{"compound": "LiB2C5N", "space_group": "Amm2", "method": "the RPA on formation and cohesion (on r²SCAN's orbitals)", "cohesive energy by the RPA [eV per atom]": 6.26, "formation energy by the RPA [eV per atom]": -0.38}